B2 RuZr
functional: PBEsol
average DOS within approximately ±0.4 eV of the Fermi level: 0.382 states/eV per atom
Voigt–Reuss–Hill shear modulus: 85.70 GPa
E_Hill: 224.9 GPa
elastic stiffness constant C11: 358.4 GPa
elastic stiffness constant C12: 119.6 GPa
elastic stiffness constant C44: 68.48 GPa

NbRu3Ta2 [Cmmm, #65]
functional: PBEsol
average DOS within approximately ±0.4 eV of the Fermi level: 0.957 states/eV per atom
Voigt–Reuss–Hill shear modulus: 70.46 GPa
E_Hill: 193.2 GPa
frequency of the highest optical mode at Γ in the computed cell: 217.8 cm^-1
νH: 0.371
longitudinal wave speed cL in a polycrystal: 5.059 km/s

VGe3S8 [Immm]
functional: r²SCAN+D3(BJ)
remark: not the ground state; doubtful
average DOS within approximately ±0.4 eV of the Fermi level: 0.303 states/eV per atom

ordered Mg1.5Zn0.5Si [Pn-3m, #224]
functional: HSE06
average DOS within approximately ±0.4 eV of the Fermi level: 0.105 states/eV per atom
Voigt–Reuss–Hill shear modulus: 42.85 GPa
E_Hill: 104.0 GPa
frequency of the highest optical mode at Γ in the computed cell: 341.4 cm^-1
ΔH_mix relative to Mg2Si (Fm-3m) and Zn2Si (Fm-3m): 17.41 meV atom⁻¹
νH: 0.213

Cu3Au-type Cu3Pt
functional: BLYP
average DOS within approximately ±0.4 eV of the Fermi level: 0.431 states/eV per atom

HfSeTe [P3m1, #156]
functional: LDA
average DOS within approximately ±0.4 eV of the Fermi level: 0.277 states/eV per atom

HfMo4Se10 [P-3m1]
functional: optB86b-vdW
average DOS within approximately ±0.4 eV of the Fermi level: 0.582 states/eV per atom

NbO2 [Pa-3, #205]
functional: OFR2
average DOS within approximately ±0.4 eV of the Fermi level: 0.813 states/eV per atom

MoS8Ta2V [Pmm2, #25]
functional: LDA
average DOS within approximately ±0.4 eV of the Fermi level: 0.597 states/eV per atom
spin polarization P close to the Fermi level: -0.65 %
largest local spin magnetic moment μ_spin: 0.375 μ_B

Hf3Se5SnTe3 [P3m1, #156]
functional: HISS+SOC
average DOS within approximately ±0.4 eV of the Fermi level: 0.123 states/eV per atom

ordered Sr0.5Ca0.5Hg2 [Cm, #8]
functional: r²SCAN
average DOS within approximately ±0.4 eV of the Fermi level: 0.520 states/eV per atom
frequency of the highest optical mode at Γ in the computed cell: 165.5 cm^-1

Ge4N3P5 [R3, #146]
functional: r²SCAN
average DOS within approximately ±0.4 eV of the Fermi level: 0.169 states/eV per atom

Co2Ga3Pt [P4/mmm, #123]
functional: PBEsol
average DOS within approximately ±0.4 eV of the Fermi level: 0.419 states/eV per atom
frequency of the highest optical mode at Γ in the computed cell: 277.1 cm^-1

Ir2Rh2Cu [Cm]
functional: HSE06
average DOS within approximately ±0.4 eV of the Fermi level: 0.722 states/eV per atom
Voigt–Reuss–Hill shear modulus: 156.1 GPa
E_Hill: 398.4 GPa
frequency of the highest optical mode at Γ in the computed cell: 230.9 cm^-1
νH: 0.276
longitudinal wave speed cL in a polycrystal: 5.577 km/s

Sn2MnTe4 [C2/m]
functional: r²SCAN
average DOS within approximately ±0.4 eV of the Fermi level: 0.418 states/eV per atom
spin polarization P close to the Fermi level: 5.09 %
largest local spin magnetic moment μ_spin: 4.309 μ_B

AlGaIn2N3Sb [Pm, #6]
functional: PBEsol
average DOS within approximately ±0.4 eV of the Fermi level: 0.156 states/eV per atom
Voigt–Reuss–Hill shear modulus: 39.72 GPa
E_Hill: 105.6 GPa
frequency of the highest optical mode at Γ in the computed cell: 716.9 cm^-1
ΔH_mix relative to In2Ga2N3Sb (Pm) and In2Al2N3Sb (Pm): 14.17 meV atom⁻¹
νH: 0.330

Al3Pt2Ru [P4/mmm, #123]
functional: HSE06
average DOS within approximately ±0.4 eV of the Fermi level: 0.189 states/eV per atom
frequency of the highest optical mode at Γ in the computed cell: 425.1 cm^-1

ordered Sc3SiTe0.5Se1.5 [C2, #5]
functional: PBEsol
remark: doubtful: it relaxed to a cell whose proportions differ from the given one's by over 8%
average DOS within approximately ±0.4 eV of the Fermi level: 0.366 states/eV per atom
Voigt–Reuss–Hill shear modulus: 52.21 GPa
E_Hill: 129.3 GPa
frequency of the highest optical mode at Γ in the computed cell: 353.6 cm^-1
ΔH_mix relative to Sc3SiSe2 (Immm) and Sc3SiTe2 (Immm): 12.10 meV atom⁻¹
νH: 0.238

PbGe12Si3 [P3m1]
functional: GFN1-xTB (tight binding)
average DOS within approximately ±0.4 eV of the Fermi level: 0.116 states/eV per atom
Voigt–Reuss–Hill shear modulus: 28.15 GPa
E_Hill: 73.99 GPa
elastic stiffness constant C11: 105.8 GPa
elastic stiffness constant C12: 48.45 GPa
elastic stiffness constant C13: 42.06 GPa

Pd2AuCu2 [C2/m]
functional: r²SCAN
average DOS within approximately ±0.4 eV of the Fermi level: 0.382 states/eV per atom

Ge2W [I4/mmm, #139]
functional: r²SCAN
average DOS within approximately ±0.4 eV of the Fermi level: 0.223 states/eV per atom
frequency of the highest optical mode at Γ in the computed cell: 272.4 cm^-1

MgMn2O7Zn4 [R3m, #160]
functional: SOGGA
remark: not the ground state
average DOS within approximately ±0.4 eV of the Fermi level: 0.095 states/eV per atom
spin polarization P close to the Fermi level: 79.20 %
largest local spin magnetic moment μ_spin: 4.309 μ_B

AlFe3Ga2Ni3Ta3 [Imm2, #44]
functional: PBEsol
average DOS within approximately ±0.4 eV of the Fermi level: 0.732 states/eV per atom
spin polarization P close to the Fermi level: -0.73 %
Voigt–Reuss–Hill shear modulus: 56.59 GPa
E_Hill: 155.6 GPa
frequency of the highest optical mode at Γ in the computed cell: 329.4 cm^-1
largest local spin magnetic moment μ_spin: 0.980 μ_B

GeNi5 [P-1, #2]
functional: PBEsol
average DOS within approximately ±0.4 eV of the Fermi level: 1.367 states/eV per atom
spin polarization P close to the Fermi level: -12.45 %
frequency of the highest optical mode at Γ in the computed cell: 297.9 cm^-1
largest local spin magnetic moment μ_spin: 0.169 μ_B

GeSi4Sn [P3m1, #156], ε_[0001] = +0.8%, uniaxial
functional: r²SCAN
average DOS within approximately ±0.4 eV of the Fermi level: 0.072 states/eV per atom
strain energy: 0.751 meV atom⁻¹
uniaxial stress (+ tensile, − compressive): 1.294 GPa

Pt3Se8 [R-3, #148]
functional: r²SCAN-L
average DOS within approximately ±0.4 eV of the Fermi level: 0.530 states/eV per atom

NaAg2PoF [P4/mmm]
functional: r²SCAN
average DOS within approximately ±0.4 eV of the Fermi level: 0.087 states/eV per atom

NbS [Pnma, #62], lattice fixed to that of VS
functional: HSE12
average DOS within approximately ±0.4 eV of the Fermi level: 0.335 states/eV per atom

Co4NbRh [F-43m, #216]
functional: PBEsol
average DOS within approximately ±0.4 eV of the Fermi level: 1.337 states/eV per atom
spin polarization P close to the Fermi level: -52.29 %
Voigt–Reuss–Hill shear modulus: 98.31 GPa
E_Hill: 259.5 GPa
elastic stiffness constant C11: 366.0 GPa
elastic stiffness constant C12: 176.9 GPa

SiTe2 [Fd-3m, #227]
functional: HSE06
remark: doubtful
average DOS within approximately ±0.4 eV of the Fermi level: 0.408 states/eV per atom

Cl3V [R-3c, #167]
functional: AM05
average DOS within approximately ±0.4 eV of the Fermi level: 0.649 states/eV per atom
spin polarization P close to the Fermi level: 99.97 %
largest local spin magnetic moment μ_spin: 1.752 μ_B

AuLi [P4/nmm, #129], superlattice with a 2 + 2 repeat
functional: vdW-DF2
remark: doubtful: it relaxed to a cell whose proportions differ from the given one's by over 8%
average DOS within approximately ±0.4 eV of the Fermi level: 0.072 states/eV per atom